crystal; space group; case; functional; result
Mg14CrAl; Amm2; -; DFT (r2SCAN); "mean Bader charge (Cr) -3.14 e; mean Bader charge (Al) -3.41 e"
C2H4N8O6; P-1, #2; -; r²SCAN+rVV10; "energy above hull 665 meV/atom; cohesive energy 4.10 eV/atom; density 1.91 g/cm³"
Ba2YCu2CoO7; Pmmm, #47; -; r²SCAN+U; "mean Bader charge (Ba) 1.56 e; mean Bader charge (Y) 2.24 e; mean Bader charge (Cu) 1.10 e; mean Bader charge (Co) 1.33 e; mean Bader charge (O) -1.27 e"
Zr6NiBi2; P-62m, #189; -; DFT (r2SCAN); "nearest neighbours (Zr–Ni) 2.62 Å; nearest neighbours (Zr–Bi) 3.05 Å"
La4SnP2; Cmcm, #63; -; r²SCAN+rVV10; "mean Bader basin volume (La) 26.7 Å³; mean Bader basin volume (Sn) 47.4 Å³; mean Bader basin volume (P) 32.9 Å³"
ordered Sn2SbTe0.5Se0.5; Fmm2, #42; 121Sb Mössbauer resonance; r²SCAN+rVV10; isomer shift against InSb (Sb) -1.17 mm/s
La2Zn3Ge4; Cmce, #64; -; DFT (r2SCAN); "permittivity at 633 nm (ε1) -1.0; permittivity at 633 nm (ε2) 25"
Cu2TiIn; P63/mmc; -; DFT (r2SCAN); "mean Bader basin volume (Cu) 15.4 Å³; mean Bader basin volume (Ti) 11.5 Å³; mean Bader basin volume (In) 19.4 Å³"
Na2(OH)Cl; P21/m; -; r²SCAN shifted to the HSE06 gap; "refractive index at long wavelengths 1.53; electronic permittivity 2.35; refractive index at 589 nm 1.55; birefringence at long wavelengths 0.022; birefringence at 589 nm 0.022; Abbe number 49"
La2Co15Al2; R-3m; -; DFT (r2SCAN); "electrons per atom (filled shells, La 5d) 2.6; band centre from the Fermi level (filled shells, La 5d) -2.68 eV; electrons per atom (filled shells, La 4f) 0.2; band centre from the Fermi level (filled shells, La 4f) -1.75 eV; electrons per atom (filled shells, Co 3d) 7.8; band centre from the Fermi level (filled shells, Co 3d) -2.59 eV"
Hf4AlN2; Cmcm, #63; -; DFT (r2SCAN); "interband ε2 (3 eV) 14; interband ε2 (5 eV) 7.7"
LaRu2Si2; I4/mmm; -; DFT (r2SCAN); resistivity times mean free path along worst axis 24.7 ×10⁻¹⁶ Ω m²
PdZnInGa; Cm, #8; -; DFT (r2SCAN); "electrons per atom (filled shells, Pd 4d) 9.4; band centre from the Fermi level (filled shells, Pd 4d) -3.60 eV; electrons per atom (filled shells, Zn 3d) 10; band centre from the Fermi level (filled shells, Zn 3d) -7.78 eV; electrons per atom (filled shells, In 5s) 1.2; band centre from the Fermi level (filled shells, In 5s) -6.05 eV"
CoFeSe4; P2/m, #10; -; r²SCAN+rVV10; elastic constant (C46) -6.8 GPa
C10H13BrO2; P21; -; r²SCAN+rVV10 shifted to the HSE06 gap; "onset of direct absorption at 1 per μm 4.42 eV; computed onset above band gap 0.03 eV; onset of direct absorption at 10 per μm 4.52 eV; direct absorption at 589 nm 0.00 per μm; efficiency of an ideal solar cell 0.5 μm thick by direct absorption 0.0 %"
RbGeCl2F; P21/m, #11; -; r²SCAN+rVV10; energy of formation -1.89 eV per atom